First-principles data

At the PBE0-D3(BJ)//ωB97X-D3(BJ) level, the CF3 + SH dissociation channel of the isolated CF3SH molecule (parent molecule: trifluoromethanethiol) (remark: not checked against measurements) shows a ΔE_diss(0 K) of 3.17 eV.